Computed values

crystal & system & method & remark & quadrupole coupling C_Q of ¹⁷O [MHz] \\
\hline
non-crystalline In-Zn oxide of metal composition In:Zn = 1:1 & O atom (bonded to 3 In; 2.72 Å from the defect) at an O vacancy holding one H (charge +1; as H on metal; the missing O was bonded to 4 In; nearest metals In at 2.1 Å, In at 2.2 Å, In at 2.8 Å, Zn at 3.2 Å and In at 3.2 Å) & HSE06 on r2SCAN geometries & such values missed their lab check; a learned potential made the glass; includes a lasting rearrangement of the glass & 4.98 \\